monoclinic ordered GaSe0.75S0.25 [Cm], 2D sheet, 4 layers; r2SCAN+D3(BJ); mean nearest-neighbour (NN) spacing 2.406 angstrom; distance between the outermost atomic planes 28.75 angstrom; mean interlayer distance 7.987 angstrom
aluminum (Al), (001) face, 10.1 Å film; GGA-PBE; mean nearest-neighbour (NN) spacing 2.852 angstrom; slab thickness d between the centres of the outermost atoms 8.136 angstrom; minimum distance between any two atoms 2.849 angstrom
(010) monoclinic SnSi3CGe3 surface [Cm], 5.7 Å film; GGA-PBE; mean nearest-neighbour (NN) spacing 2.213 angstrom; slab thickness d between the centres of the outermost atoms 4.905 angstrom; minimum distance between any two atoms 1.815 angstrom
monoclinic Mo4ReS10 [Cm], 2D sheet, 2 layers; PBE+D3(BJ); mean nearest-neighbour (NN) spacing 2.395 angstrom; distance between the outermost atomic planes 9.217 angstrom; mean interlayer distance 6.013 angstrom
(110) monoclinic GaAlO3 surface [C2/m], 5.8 Å film; GGA-PBEsol; mean nearest-neighbour (NN) spacing 1.802 angstrom; slab thickness d between the centres of the outermost atoms 4.934 angstrom; minimum distance between any two atoms 1.773 angstrom
orthorhombic gold(III) oxide (Au2O3) [Fdd2], (010) face, 6.4 Å film; GGA-PBEsol; mean nearest-neighbour (NN) spacing 1.960 angstrom; slab thickness d between the centres of the outermost atoms 5.170 angstrom; minimum distance between any two atoms 1.940 angstrom
monoclinic PdTaNbSe6 [Cm], 2D sheet, 2 layers; PBE+D3(BJ); mean nearest-neighbour (NN) spacing 2.532 angstrom; distance between the outermost atomic planes 9.999 angstrom; mean interlayer distance 6.079 angstrom
TaNbAl6 [C2/m], (010) surface, 7.7 Å film; GGA-PBE; mean nearest-neighbour (NN) spacing 2.708 angstrom; slab thickness d between the centres of the outermost atoms 5.847 angstrom; minimum distance between any two atoms 2.676 angstrom
LaRhSi3 [I4mm], (100) surface, 6.4 Å film; GGA-PBE; mean nearest-neighbour (NN) spacing 2.545 angstrom; slab thickness d between the centres of the outermost atoms 4.418 angstrom; minimum distance between any two atoms 2.325 angstrom
(110) cubic CaLaCd2 surface [Fm-3m], 5.4 Å film; GGA-PBEsol; mean nearest-neighbour (NN) spacing 3.184 angstrom; slab thickness d between the centres of the outermost atoms 3.378 angstrom; minimum distance between any two atoms 3.109 angstrom
orthorhombic rubidium trisulfide (Rb2S3) [Cmc21], (100) face, 15.1 Å film; GGA-PBE; mean nearest-neighbour (NN) spacing 2.580 angstrom; slab thickness d between the centres of the outermost atoms 14.45 angstrom; minimum distance between any two atoms 2.080 angstrom
Zr3Ru3VSi2 [P-62m], (10-10) surface, 5.7 Å film; GGA-PBE; mean nearest-neighbour (NN) spacing 2.589 angstrom; slab thickness d between the centres of the outermost atoms 4.582 angstrom; minimum distance between any two atoms 2.497 angstrom
(100) D022 tantalum trialuminide surface, 5.8 Å film; GGA-PBE; mean nearest-neighbour (NN) spacing 2.723 angstrom; slab thickness d between the centres of the outermost atoms 3.910 angstrom; minimum distance between any two atoms 2.685 angstrom
MgZnO2 [Cm], (010) surface, 6.5 Å film; GGA-PBEsol; mean nearest-neighbour (NN) spacing 1.907 angstrom; slab thickness d between the centres of the outermost atoms 5.011 angstrom; minimum distance between any two atoms 1.855 angstrom
(10-10) trigonal Zr2TiN3 surface [P-3m1], 8.2 Å film; GGA-PBEsol; mean nearest-neighbour (NN) spacing 2.082 angstrom; slab thickness d between the centres of the outermost atoms 6.987 angstrom; minimum distance between any two atoms 1.918 angstrom
(010) orthorhombic TiVO4 surface [Cmmm], 13.2 Å film; GGA-PBE; mean nearest-neighbour (NN) spacing 1.874 angstrom; slab thickness d between the centres of the outermost atoms 12.48 angstrom; minimum distance between any two atoms 1.786 angstrom
hexagonal indium monosulfide (InS) [P-6m2], 2D sheet, 1 layer; PBE+D3(BJ); mean nearest-neighbour (NN) spacing 2.531 angstrom; distance between the outermost atomic planes 5.189 angstrom; lattice parameter a 3.860 angstrom
In3Te2S, 2D sheet; GGA-PBE; mean nearest-neighbour (NN) spacing 2.740 angstrom; distance between the outermost atomic planes 5.786 angstrom; lattice parameter a 4.238 angstrom; b 21.94 angstrom; average bond length from Te to its 3 closest atoms 2.860 angstrom
cubic manganese ditelluride (MnTe2) [Pa-3], (001) face, 12.8 Å film; GGA-PBE; mean nearest-neighbour (NN) spacing 2.713 angstrom; slab thickness d between the centres of the outermost atoms 11.88 angstrom; minimum distance between any two atoms 2.679 angstrom
(11-20) rhombohedral AuAg surface [R-3m], 8.8 Å film; GGA-PBE; mean nearest-neighbour (NN) spacing 2.853 angstrom; slab thickness d between the centres of the outermost atoms 7.248 angstrom; minimum distance between any two atoms 2.815 angstrom
YScInN3 [Imm2], (100) surface, 5.0 Å film; GGA-PBE; mean nearest-neighbour (NN) spacing 2.220 angstrom; slab thickness d between the centres of the outermost atoms 3.472 angstrom; minimum distance between any two atoms 2.056 angstrom
(10-10) hexagonal Mg2Sc surface [P63/mmc], 5.5 Å film; r²SCAN; mean nearest-neighbour (NN) spacing 3.114 angstrom; slab thickness d between the centres of the outermost atoms 3.562 angstrom; minimum distance between any two atoms 3.062 angstrom
(10-10) hexagonal PtPb surface [P63/mmc], 11.2 Å film; GGA-PBEsol; mean nearest-neighbour (NN) spacing 2.756 angstrom; slab thickness d between the centres of the outermost atoms 9.698 angstrom; minimum distance between any two atoms 2.709 angstrom
La2ScFeO6 [P-6m2], (11-20) surface, 5.7 Å film; GGA-PBE (remark: not the ground state); mean nearest-neighbour (NN) spacing 2.019 angstrom; slab thickness d between the centres of the outermost atoms 3.902 angstrom; minimum distance between any two atoms 1.810 angstrom
rhombohedral FeBiSbTe4 [R3m], 2D sheet, 1 layer; rev-vdW-DF2; mean nearest-neighbour (NN) spacing 2.927 angstrom; distance between the outermost atomic planes 10.72 angstrom; lattice parameter a 4.204 angstrom
(100) tetragonal LiSc2Ga2 surface [P4/mbm], 6.9 Å film; GGA-PBE; mean nearest-neighbour (NN) spacing 2.709 angstrom; slab thickness d between the centres of the outermost atoms 5.405 angstrom; minimum distance between any two atoms 2.642 angstrom
(100) tetragonal Tl2CdGeTe4 surface [I-42m], 4.2 Å film; r²SCAN; mean nearest-neighbour (NN) spacing 2.883 angstrom; slab thickness d between the centres of the outermost atoms 2.871 angstrom; minimum distance between any two atoms 2.619 angstrom
tetradymite-type Sb2SeTe2 [R-3m], sheet, 3 layers; PBE+D3(BJ); mean nearest-neighbour (NN) spacing 2.985 angstrom; distance between the outermost atomic planes 26.65 angstrom; mean interlayer distance 9.804 angstrom
(100) tetragonal Hf3Si2 surface [P4/mbm], 10.5 Å film; r²SCAN; mean nearest-neighbour (NN) spacing 2.603 angstrom; slab thickness d between the centres of the outermost atoms 9.132 angstrom; minimum distance between any two atoms 2.404 angstrom
(010) orthorhombic TiMo2 surface [Fmmm], 4.6 Å film; GGA-PBE; mean nearest-neighbour (NN) spacing 2.562 angstrom; slab thickness d between the centres of the outermost atoms 2.320 angstrom; minimum distance between any two atoms 2.501 angstrom
AgPb, slab cut parallel to the (110) plane, about 13 Å thick, with Hg for the outermost Ag; GGA-PBE; mean nearest-neighbour (NN) spacing 3.151 angstrom; distance between the outermost atomic planes 11.41 angstrom; substituent–host nearest-neighbor distance in the film 3.238 angstrom
NaTl-type LiZn [Fd-3m], (111) surface, 3.5 Å film; GGA-PBEsol; mean nearest-neighbour (NN) spacing 2.549 angstrom; slab thickness d between the centres of the outermost atoms 2.498 angstrom; minimum distance between any two atoms 2.498 angstrom